Simulation summary

Q: What does HSE06 + one-dimensional multiphonon theory give for a substitutional In impurity at the Si site in 4H-SiC (at the h site of Si, total magnetic moment 1 μ_B for q = 0 and 0 μ_B for q = -1) (remark: from an extrapolated curve; near or past the s-wave limit, so it only shows fast capture; such values missed their lab check badly, and real capture can be far faster)?
A: The σp (direct multiphonon, 300 K, q = -1) is 4.5e-13 cm², the σp (direct multiphonon, 150 K, q = -1) is 8.6e-13 cm², the σp (direct multiphonon, 450 K, q = -1) is 3.2e-13 cm², the hole capture coefficient Cp at 300 K by direct multiphonon capture, initial charge state -1 is 4.1e-06 cm³/s and the activation energy of the hole capture cross section near 300 K for charge state -1 is -0.02 eV.

Task: estimate the harmonic transition-state theory on optB88-vdW//rev-vdW-DF2 result for acac loss from adsorbed MoO(acac), giving MoO* + acac*, on Mo(321) (acac: acetylacetonate) (remark: the same calculation in rev-vdW-DF2 missed its lab check on barriers; the barrier may be far too high, as the path may not begin at the reactant's lowest pose; no saddle, as the path falls straight to the products).
Answer: log10 of the forward rate constant in s⁻¹ at 200 °C -0.9, log10 of the forward rate constant in s⁻¹ at 300 °C 1.5, log10 of the forward rate constant in s⁻¹ at 400 °C 3.1 and base-10 logarithm of the per-site reverse rate constant in s⁻¹ at 300 °C and unit coverages 3.2

Q: What does optB88-vdW//rev-vdW-DF2 give for the reaction CH3CH2CH2* → CH3CH2CH* + H* on Si-terminated Mo3Si(110) (remark: the same calculation in rev-vdW-DF2 missed its lab check)?
A: The ETS − EIS, with the adsorbed reactant as initial state is 0.96 eV.

Q: What does harmonic transition-state theory on rev-vdW-DF2 give for the reaction SiCl* → Cl* + Si* on Ni(111) (remark: this method missed its lab check on barriers)?
A: The log10 of the forward rate constant in s⁻¹ at 200 °C is 5.9, the log10 of the forward rate constant in s⁻¹ at 300 °C is 7.1, the log10 of the forward rate constant in s⁻¹ at 400 °C is 7.9 and the base-10 logarithm of the per-site reverse rate constant in s⁻¹ at 300 °C and unit coverages is 7.7.